First-principles data

formula; space group; system; theory; result
Fe3NiB2; Fmm2; -2% strain applied along the [001] axis; DFT-PBEsol; "density of electronic states g(E) within roughly 0.2 eV on either side of the Fermi level 0.756 states/eV per atom; degree of spin polarisation around E_F -21.43 %; maximum local spin moment 1.988 μ_B; strain energy per atom 3.723 meV/atom; uniaxial stress σ (positive in tension) -6.811 GPa"
NbMoS3Se; -; sheet; DFT-PBEsol; "lattice parameter a 3.263 angstrom; b-axis lattice constant 5.651 angstrom; average nearest-neighbor distance 2.431 angstrom; out-of-plane distance between the outermost atoms 3.259 angstrom; shortest Mo–neighbor distance in the first coordination shell 2.399 angstrom; d_max from Mo to its first coordination shell 2.539 angstrom"